{"formula": "AlIn3Zn2Zr2", "sg": "Fmmm", "xc": "r2SCAN+SOC", "remark": "doubtful: it includes the strain energy of another functional's geometry", "mixing enthalpy with respect to P4/mmm ZrZnAl2 and P4/mmm ZrZnIn2 [meV atom⁻¹]": 23.27}